{"formula": "methylated amorphous SiO2 with 2.8 Si-CH3/nm² and 1.4 OH/nm² (model of SiOCH)", "case": "reaction O-H* + Ru(tmm)(CO)3 → O-Ru(CO)3(tmm·H)* (Ru(tmm)(CO)3 = tricarbonyl(trimethylenemethane)ruthenium) at a full inhibitor layer of butyltrihydroxysilane (bound by Si(nBu)(OH)3 → SiC4H11O3* + H*; 2.8 per nm²), surface cell area 1.45 nm², p = 10 Pa", "xc": "transition-state theory on optB88-vdW//r2SCAN+rVV10", "remark": "not checked against measurements; from a constrained structure, not a true saddle; one patch of a glass that a learned potential made; the slab may have a lower form; the true top may be higher; with estimated vibrations", "log10 of the rate constant of the reaction from the adsorbed state in s⁻¹ (250 °C)": -7.9}
{"formula": "a-Si3N4 surface bearing 4.3 NH2 groups and 4.3 NH groups per nm²", "case": "reaction [C6H4N3]* + HfCp(NMe2)3 → NMe2* + [C6H4N3]Hf(C5H5)(NMe2)2 (HfCp(NMe2)3 = (cyclopentadienyl)tris(dimethylamido)hafnium) at a full inhibitor layer of benzotriazole (bound by benzotriazole + NH2* → C6H4N3* + NH3; 3.4 per nm²), less one molecule per cell,, surface cell area 1.16 nm², p = 10 Pa", "xc": "transition-state theory on optB88-vdW//r2SCAN+rVV10", "remark": "not checked against measurements; its edge-sharing tetrahedra may be unusually reactive; one patch of a glass that a learned potential made; the slab has a lower form; with estimated vibrations", "log10 of the rate constant of the reaction from the adsorbed state in s⁻¹ (250 °C)": -14.1}
{"formula": "amorphous HfO2 with 6.7 OH per nm²", "case": "reaction [C6H6N]* + Hf(MeCp)2Me(OMe) → Me* + [C6H6N]Hf(MeCp)2(OMe) (Hf(MeCp)2Me(OMe) = methoxo(methyl)bis(methylcyclopentadienyl)hafnium) at a full inhibitor layer of aniline (bound by aniline + OH* → C6H6N* + H2O; 4.2 per nm²), less one molecule per cell,, 1.19 nm² cell, gas at 10 Pa", "xc": "transition-state theory on rev-vdW-DF2//r2SCAN+rVV10", "remark": "not checked against measurements; one patch of a glass that a learned potential made; with estimated vibrations", "log10 of the rate constant of the reaction from the adsorbed state in s⁻¹ (250 °C)": -12.0}
{"formula": "amorphous Al2O3 with 7.2 OH per nm²", "case": "reaction O-H* + HfCl4 → O-HfCl3* + HCl at a full inhibitor layer of butylphosphonic acid (bound by BuPO3H2 + OH* → PC4H10O3* + H2O; 5.4 per nm²), 1.11 nm² cell, gas at 10 Pa", "xc": "transition-state theory on rev-vdW-DF2//r2SCAN+rVV10", "remark": "not checked against measurements; from a constrained structure, not a true saddle; one patch of a glass that a learned potential made; the reference layer relaxed to a lower form; the slab has a lower form; with estimated vibrations", "log10 of the rate constant of the reaction from the adsorbed state in s⁻¹ (250 °C)": -52.2}